Simulation summary

α-O (C2/m), +2% uniaxial strain along [010], other dimensions held
functional: rVV10
remark: doubtful: a control may not isolate what it is meant to, or may not be quite as described
strain energy per atom: 3.498 meV per atom
uniaxial stress (tension positive): -0.001 GPa